TaNi$_2$ (space group I4/mmm)
functional: PBEsol
formation energy: -0.35 eV per atom

CaAg$_5$Si (space group P4/mmm)
functional: PBEsol
lowest optical phonon at the zone centre (negative if imaginary): 64.45 cm⁻¹

ZrRhPdCu (space group Pmmm)
functional: HSE06
remark: doubtful: it includes the strain energy of another functional's geometry
formation energy: -0.78 eV per atom

RuTi$_2$ (space group I4/mmm)
functional: PBEsol
formation energy: -0.52 eV per atom